Calculated properties

compound & symmetry & theory & result \\
\hline
monoclinic zinc succinate & C2/c & r2SCAN & B/G ratio 1.99; compressional wave velocity 3.39 km s⁻¹; sound velocity v$_T$ (shear mode) 1.86 km s⁻¹; Debye-averaged speed of sound 2.07 km s⁻¹; Debye temperature 283 K; minimum lattice thermal conductivity κ$_{min}$ 0.83 W/m-K \\
orthorhombic CdGaON & Pca2$_1$ & r²SCAN shifted to the HSE06 gap & calculated absorption edge offset above E$_g$ 0.02 eV; direct absorption onset at α = 10 μm⁻¹ 2.73 eV; α$_{dir}$(589 nm) 5.1 per μm; η$_{max}$ of an ideal 0.5 μm thick solar cell (direct transitions only) 28.7 % \\